Computed values

| crystal | system | theory | Bader charge of O (one atom 0.6 Å from the defect's centre) [e] | Bader charge of O (mean over 2 atoms 2.4 Å from the defect's centre) [e] | Bader charge of O (one atom 2.5 Å from the defect's centre) [e] | Bader charge of O (one atom 2.8 Å from the defect's centre) [e] | Bader charge of O (one atom 2.9 Å from the defect's centre) [e] | Bader charge of O (one atom 3.0 Å from the defect's centre, the lower in value of 2 sorts there) [e] |
|---|---|---|---|---|---|---|---|---|
| baddeleyite-type hafnium oxide | Y atom occupying a Hf lattice site neighboring a Ta atom occupying a Hf lattice site, defect charge of 0 | DFT (r2SCAN) | -1.24 | -1.31 | -1.31 | -1.25 | -1.34 | -1.36 |